Relaxed structures from a DFT study of interstitial H near the interface of SiO2 on Si(111)

They can include metastable forms and reference structures, such as a clean host or a free molecule. Learned potentials proposed many of the starting structures, and made any amorphous part.

A periodic cell (H13O170Si364, charge -1), relaxed in HSE06:
547
Lattice="11.5491 13.3358 0 -11.5491 13.3358 0 -0.2515 0.7446 30.4363" pbc="T T T"
Si -2.006 3.618 0.561
Si -2.005 16.954 0.56
Si -0.106 0.282 0.704
Si 0.025 6.903 0.735
Si 3.754 6.933 0.739
Si -5.95 10.336 0.696
Si -1.967 10.261 0.679
Si 1.849 10.28 0.736
Si 5.602 10.336 0.697
Si -3.944 13.544 0.658
Si 7.608 13.544 0.659
Si -0.108 13.618 0.703
Si 0.025 20.237 0.739
Si 3.754 20.268 0.741
Si -1.965 23.596 0.682
Si 1.849 23.615 0.738
Si 1.955 3.455 0.758
Si -7.772 13.73 0.799
Si 3.777 13.73 0.798
Si 1.956 16.791 0.756
Si -5.874 16.936 0.838
Si 5.675 16.935 0.838
Si -3.932 6.856 0.856
Si -3.932 20.191 0.857
Si -3.962 9.171 1.357
Si 7.589 9.171 1.359
Si -3.899 15.802 1.408
Si -0.089 15.843 1.449
Si 7.65 15.802 1.408
Si -0.09 2.507 1.45
Si 1.895 5.724 1.489
Si -1.938 5.803 1.485
Si -0.06 9.139 1.495
Si -7.798 9.153 1.528
Si 3.752 9.154 1.526
Si -9.698 12.522 1.452
Si -5.876 12.525 1.514
Si -2.009 12.475 1.478
Si 1.85 12.523 1.451
Si 5.674 12.525 1.512
Si 9.542 12.475 1.48
Si -1.938 19.138 1.488
Si 1.896 19.058 1.491
Si -0.059 22.474 1.499
Si -5.887 19.156 1.589
Si 5.663 19.156 1.588
Si -7.728 15.84 1.768
Si 3.821 15.84 1.768
Si -0.079 2.494 3.826
Si -1.964 5.801 3.84
Si -0.076 9.142 3.843
Si -3.934 9.16 3.757
Si 7.615 9.159 3.759
Si -9.703 12.499 3.823
Si -2.004 12.482 3.833
Si 1.845 12.499 3.822
Si 9.546 12.481 3.835
Si -3.903 15.808 3.795
Si -0.079 15.829 3.826
Si 7.646 15.808 3.795
Si -1.964 19.136 3.843
Si -0.074 22.477 3.848
Si 1.87 5.777 3.851
Si -7.777 9.151 3.872
Si 3.772 9.152 3.87
Si -5.86 12.498 3.866
Si 5.689 12.498 3.865
Si 1.87 19.111 3.854
Si -5.866 19.158 3.919
Si 5.684 19.159 3.917
Si -7.759 15.824 4.055
Si 3.789 15.824 4.054
Si -3.908 4.699 4.603
Si -2.015 8.04 4.595
Si 1.848 8.017 4.614
Si -5.836 8.06 4.636
Si 5.712 8.06 4.637
Si -7.788 11.383 4.64
Si -3.928 11.364 4.607
Si -0.075 11.373 4.612
Si 3.761 11.383 4.638
Si 7.621 11.364 4.608
Si -1.993 14.705 4.619
Si 9.556 14.705 4.618
Si -3.908 18.033 4.605
Si -2.015 21.376 4.598
Si 1.85 21.351 4.618
Si -0.073 24.709 4.614
Si -0.059 4.697 4.651
Si 3.776 4.723 4.73
Si -9.724 14.7 4.668
Si -5.805 14.702 4.681
Si 1.824 14.7 4.669
Si 5.744 14.702 4.679
Si -0.059 18.031 4.654
Si 3.779 18.058 4.73
Si -3.91 4.709 6.962
Si -0.065 4.705 6.998
Si -2.007 8.042 6.966
Si 1.85 8.03 6.966
Si -5.837 8.056 6.99
Si 5.711 8.053 6.991
Si -7.781 11.378 6.999
Si -3.919 11.362 6.968
Si -0.081 11.372 6.968
Si 3.766 11.378 6.997
Si 7.628 11.362 6.97
Si -9.717 14.696 7.022
Si -5.821 14.697 7.022
Si -1.998 14.703 6.98
Si 1.828 14.696 7.023
Si 5.726 14.698 7.021
Si 9.552 14.705 6.978
Si -3.91 18.041 6.965
Si -0.066 18.037 7.002
Si -2.007 21.374 6.969
Si 1.852 21.362 6.971
Si -0.078 24.707 6.971
Si 3.777 4.716 7.053
Si 3.781 18.051 7.053
Si -0.093 0.246 7.791
Si -1.996 3.595 7.755
Si 1.848 3.59 7.793
Si -3.922 6.929 7.773
Si -0.075 6.935 7.76
Si 3.779 6.946 7.776
Si -5.845 10.274 7.777
Si -1.997 10.26 7.77
Si 1.835 10.251 7.752
Si 5.701 10.273 7.775
Si -7.769 13.6 7.79
Si -3.905 13.574 7.78
Si -0.095 13.579 7.795
Si 3.778 13.6 7.79
Si 7.643 13.576 7.775
Si -5.827 16.933 7.764
Si -1.997 16.927 7.764
Si 1.852 16.927 7.792
Si 5.727 16.932 7.766
Si -3.924 20.262 7.774
Si -0.074 20.267 7.763
Si 3.785 20.281 7.778
Si -1.996 23.594 7.767
Si 1.838 23.585 7.753
Si -1.997 3.602 10.102
Si 1.852 3.594 10.137
Si -3.924 6.938 10.139
Si -0.063 6.94 10.119
Si 3.779 6.934 10.118
Si 1.826 10.245 10.105
Si -5.843 10.273 10.133
Si -1.995 10.283 10.136
Si 5.703 10.269 10.131
Si -3.905 13.569 10.128
Si -0.11 13.572 10.149
Si 7.631 13.576 10.125
Si 11.452 13.58 10.147
Si -5.817 16.932 10.105
Si -1.996 16.931 10.113
Si 1.851 16.931 10.134
Si 5.731 16.932 10.108
Si -3.925 20.263 10.139
Si -0.063 20.266 10.122
Si 3.782 20.269 10.121
Si -1.994 23.598 10.133
Si 1.83 23.577 10.106
Si -7.769 13.6 10.155
Si 3.774 13.6 10.154
Si -0.088 2.483 10.886
Si -1.984 5.83 10.884
Si 1.862 5.819 10.909
Si -0.093 9.147 10.946
Si -7.779 9.157 10.878
Si -3.91 9.169 10.919
Si 3.763 9.158 10.876
Si -9.709 12.459 10.883
Si -5.836 12.488 10.937
Si 1.834 12.461 10.885
Si 5.706 12.485 10.933
Si -3.909 15.793 10.883
Si -0.079 15.809 10.883
Si 7.649 15.801 10.885
Si -7.746 15.85 10.891
Si 3.802 15.85 10.89
Si -5.861 19.144 10.906
Si 5.696 19.144 10.909
Si -1.984 19.16 10.894
Si 1.868 19.155 10.913
Si -3.916 22.495 10.916
Si -0.086 22.474 10.946
Si -2.021 12.476 11.009
Si 9.529 12.474 10.961
Si -0.088 2.486 13.226
Si -1.968 5.838 13.23
Si 3.755 9.158 13.214
Si -9.72 12.442 13.227
Si 1.817 12.432 13.229
Si -3.94 15.809 13.221
Si -0.03 15.829 13.216
Si 7.666 15.798 13.232
Si -7.745 15.876 13.237
Si 3.83 15.876 13.236
Si -1.968 19.149 13.24
Si 3.763 22.493 13.217
Si 1.873 5.819 13.269
Si -3.91 9.186 13.281
Si -0.106 9.155 13.324
Si -5.838 12.481 13.302
Si 5.701 12.487 13.297
Si 9.502 12.483 13.333
Si -5.869 19.142 13.262
Si 5.687 19.132 13.267
Si 1.875 19.161 13.272
Si -3.913 22.497 13.276
Si -0.101 22.464 13.323
Si -2.05 12.637 13.379
Si -9.672 14.707 13.832
Si 1.91 14.693 13.826
Si -3.884 4.698 13.926
Si -5.849 8.047 13.935
Si 5.684 8.048 13.935
Si -3.905 18.034 13.925
Si -0.057 4.705 14.015
Si 1.857 8.04 14.04
Si -7.777 11.359 14.016
Si -0.164 11.401 14.043
Si 3.759 11.359 14.016
Si -5.853 14.73 14.017
Si 5.726 14.74 14.018
Si -0.045 18.031 14.019
Si 1.873 21.375 14.046
Si -2.038 8.022 14.124
Si 9.573 14.721 14.109
Si -2.037 21.338 14.123
Si -0.119 24.704 14.062
Si -3.924 11.381 14.164
Si 7.586 11.352 14.176
Si -7.783 18.068 14.172
Si 3.77 18.068 14.172
Si -1.977 15.055 14.264
H -1.959 16.651 14.803
Si -9.62 14.679 16.113
Si 1.915 14.677 16.109
Si -5.863 8.036 16.25
Si 5.692 8.036 16.25
Si -3.85 17.979 16.227
Si 7.69 17.993 16.238
Si -0.02 4.71 16.362
Si 1.879 8.032 16.392
Si -7.813 11.342 16.36
Si 3.732 11.342 16.361
Si -0.178 11.354 16.403
Si -5.827 14.748 16.361
Si 5.712 14.745 16.361
Si -0.022 18.034 16.359
Si 1.873 21.37 16.401
Si -0.18 24.695 16.42
Si -2.078 7.951 16.52
Si 9.604 14.741 16.5
Si -2.077 21.274 16.52
Si -4.011 11.326 16.583
Si 7.541 11.329 16.594
Si -1.945 14.705 16.596
Si -7.776 18.068 16.618
Si 3.769 18.067 16.616
Si -7.746 13.584 17.016
Si 3.789 13.585 17.015
Si 1.818 3.45 17.14
Si -4.102 6.79 17.144
Si 1.76 10.269 17.077
Si -11.478 13.622 17.053
Si 0.073 13.599 17.075
Si 1.816 16.784 17.137
Si -5.743 16.983 17.146
Si 5.798 16.979 17.145
Si -4.104 20.108 17.139
Si 1.766 23.61 17.085
Si -1.933 3.679 17.224
Si -0.042 6.927 17.158
Si -3.948 13.622 17.192
Si 7.609 13.639 17.161
Si -1.93 16.995 17.227
Si -0.041 20.25 17.163
Si 3.852 7.051 17.293
Si -5.99 10.15 17.257
Si -2.067 10.171 17.297
Si 5.553 10.15 17.259
Si 3.85 20.385 17.295
Si -2.067 23.496 17.295
H -7.811 13.613 18.495
H 3.742 13.619 18.494
O -11.003 13.796 18.634
O 0.597 13.759 18.643
O 1.528 2.994 18.719
O -4.639 6.469 18.697
O 1.647 10.298 18.71
O 1.541 16.316 18.716
O -4.638 19.807 18.697
O 1.652 23.654 18.718
O -4.184 13.825 18.816
O 7.433 13.853 18.788
O -5.408 17.219 18.757
O 6.136 17.218 18.754
O -1.818 3.913 18.864
O 4.136 7.447 18.897
O -6.297 9.846 18.874
O 5.248 9.849 18.875
O -2.019 9.963 18.948
O -1.81 17.291 18.867
O 4.137 20.781 18.899
O -2.02 23.301 18.946
Si 0.173 6.824 19.486
Si -10.346 14.969 19.535
Si 1.22 14.956 19.534
Si 0.167 20.17 19.494
Si -4.983 18.515 19.639
Si 6.563 18.512 19.638
Si -7.005 8.729 19.839
Si 4.542 8.729 19.839
H 1.217 5.844 19.864
H 1.209 19.19 19.876
O -1.284 6.271 20.037
O 0.611 8.283 20.104
Si 1.62 9.561 20.134
O -3.571 11.674 20.136
O 7.977 11.684 20.12
O -1.289 19.636 20.059
O 0.612 21.632 20.1
Si 1.624 22.906 20.138
Si -2.024 4.825 20.196
Si -3.534 13.28 20.17
Si 8.032 13.29 20.157
Si -2.023 18.182 20.202
O -2.021 13.805 20.323
O 9.545 13.798 20.343
O -9.003 14.436 20.258
O 2.561 14.439 20.271
O -3.616 4.914 20.449
Si -2.646 10.376 20.375
Si -2.648 23.722 20.371
O 3.147 9.196 20.51
O -3.617 18.262 20.459
O 3.151 22.537 20.509
O 0.139 1.901 20.716
O 0.137 15.231 20.697
O -6.232 18.713 20.668
O 5.32 18.708 20.673
O -6.016 8.493 21.126
O 5.534 8.496 21.125
O -3.559 9.234 21.053
O -3.56 22.583 21.053
O 1.125 10.649 21.21
O 1.128 23.989 21.22
O -1.483 10.692 21.43
O -4.337 13.815 21.431
O 7.206 13.834 21.398
Si -0.911 14.23 21.408
Si 10.647 14.229 21.429
O -1.485 24.047 21.422
O -1.418 4.155 21.516
O -1.414 17.508 21.521
O -6.782 14.721 21.551
O 4.773 14.743 21.566
Si -8.38 14.799 21.692
Si 3.176 14.81 21.704
O -0.168 12.895 21.92
O -0.154 26.233 21.939
Si -4.835 9.151 22.043
Si 6.714 9.154 22.043
Si -0.112 11.285 22.006
Si -0.112 24.622 22.012
O -8.831 16.294 22.133
O 2.717 16.302 22.142
Si -6.357 18.842 22.274
Si 5.197 18.838 22.28
Si -5.522 14.209 22.405
Si 6.041 14.221 22.399
O 1.395 6.818 22.591
O -5.241 10.609 22.615
O 6.306 10.612 22.617
O -1.525 15.117 22.625
O 10.028 15.115 22.644
O 1.407 20.17 22.587
O -4.905 6.079 22.682
O -4.912 19.419 22.681
O 3.945 6.435 22.763
O -8.906 13.776 22.839
O 3.951 19.768 22.768
Si -1.117 3.345 22.861
O 2.653 13.783 22.851
Si -1.12 16.68 22.856
H 0.613 7.228 22.958
H 0.614 20.56 22.952
O -6.428 17.435 23.067
O 5.127 17.433 23.075
O 0.423 3.44 23.241
O 0.418 16.77 23.246
O -5.976 12.963 23.295
O 5.598 12.974 23.29
O -4.439 8.392 23.439
O -4.97 15.329 23.41
O 6.608 15.337 23.403
O -4.435 21.729 23.437
Si 1.986 3.387 23.517
O 0.027 10.843 23.54
Si 1.981 16.727 23.524
O 0.014 24.167 23.544
Si 2.556 6.338 23.612
Si 2.559 19.678 23.613
Si -5.512 11.555 23.889
Si 6.045 11.562 23.888
Si -4.517 6.884 24.009
Si -4.518 20.221 24.007
O -1.862 4.007 24.117
O 2.448 4.804 24.071
O -1.869 17.33 24.117
O 2.439 18.147 24.075
Si -5.568 16.612 24.152
Si 5.995 16.609 24.154
Si -9.282 14.038 24.399
Si 2.269 14.045 24.408
O -3.12 6.321 24.633
O -3.122 19.652 24.629
O -10.797 13.591 24.673
O 0.753 13.595 24.673
O -9.211 15.626 24.65
O 2.337 15.634 24.66
O -6.732 11.043 24.807
O 4.821 11.06 24.806
O -4.335 17.394 24.81
O 7.222 17.396 24.816
O -4.223 11.749 24.866
O 7.335 11.746 24.866
H -1.692 13.105 24.891
H 9.857 13.104 24.894
O 2.371 7.142 25.015
Si 0.723 10.582 24.958
O 2.303 10.879 24.961
O 2.374 20.482 25.017
Si 0.717 23.912 24.96
O 2.297 24.21 24.955
Si -2.902 4.756 25.065
Si -2.908 18.086 25.061
O -5.74 19.964 25.06
O 5.809 19.96 25.06
O 0.586 9.02 25.293
O -8.244 13.243 25.345
O 0.581 22.353 25.299
O 3.305 13.252 25.357
O -6.543 16.211 25.374
O 5.023 16.193 25.373
Si -8.005 11.661 25.583
Si 3.547 11.67 25.588
Si -0.435 13.062 25.634
Si -0.435 26.396 25.636
O 0.005 11.544 26.038
O 0.005 24.878 26.04
Si 1.469 7.934 26.094
Si 1.47 21.269 26.098
Si -4.018 11.977 26.457
Si 7.536 11.975 26.458
O -2.445 4.644 26.612
O -2.455 17.976 26.61
Si -5.812 19.614 26.643
Si 5.736 19.609 26.643
O -4.039 13.542 26.848
O 7.51 13.54 26.848
O -2.617 11.301 26.908
O 8.937 11.302 26.913
Si -6.462 16.602 26.938
Si 5.089 16.593 26.936
O 0.339 7.134 26.961
O -0.572 13.96 26.957
O 10.98 13.959 26.958
O 5.792 18.049 27.039
O -5.752 18.055 27.044
O 0.343 20.467 26.966
O -4.507 7.026 27.173
O 2.465 8.584 27.193
O -7.79 11.454 27.176
O 3.765 11.457 27.18
O -4.508 20.371 27.173
O 2.466 21.921 27.195
O 4.366 6.809 27.272
O -5.191 11.259 27.271
O 6.362 11.252 27.268
O 4.367 20.144 27.274
O -7.911 16.666 27.62
O 3.637 16.656 27.611
O -5.629 15.472 27.72
O 5.922 15.47 27.728
O -0.611 3.144 27.804
O -0.922 9.374 27.795
O -3.062 15.744 27.809
O 8.489 15.744 27.799
O -0.614 16.481 27.802
O -0.919 22.709 27.799
Si -2.123 3.703 27.892
O -9.973 15.116 27.935
O 1.572 15.115 27.938
Si -2.126 17.04 27.892
Si 3.757 8.085 28.027
O -6.668 9.236 28.03
O 4.879 9.235 28.031
Si -6.54 10.84 28.007
Si 5.014 10.838 28.008
Si -4.249 14.69 27.964
Si 7.304 14.689 27.964
Si 3.759 21.421 28.029
Si -0.02 1.657 28.052
O -2.078 7.052 28.097
Si -0.642 7.79 28.078
Si -2.241 10.273 28.095
Si -0.024 14.993 28.051
O -2.078 20.388 28.096
Si -0.641 21.124 28.081
Si -2.237 23.609 28.099
Si -3.574 7.628 28.304
O -3.478 9.237 28.252
Si -3.573 20.966 28.305
O -3.475 22.575 28.26
Si -8.856 15.975 28.717
Si 2.693 15.973 28.715
O -2.322 4.418 29.336
O -2.321 17.758 29.335
O -0.448 1.081 29.497
O 0.008 7.619 29.538
O 3.384 7.686 29.533
O -2.078 11.095 29.469
O -6.486 11.352 29.527
O 5.073 11.352 29.526
O -4.242 14.081 29.456
O 7.318 14.082 29.456
O -0.453 14.418 29.496
O 0.006 20.954 29.542
O 3.386 21.022 29.535
O -2.072 24.432 29.473
O 1.987 3.814 29.601
O -8.037 14.915 29.637
O 3.513 14.914 29.636
O 1.993 17.151 29.599
O -4.26 7.227 29.69
H 1.614 10.987 29.681
O -4.258 20.562 29.691
H 1.612 24.321 29.683
H -6.286 17.695 29.795
H 5.264 17.694 29.794
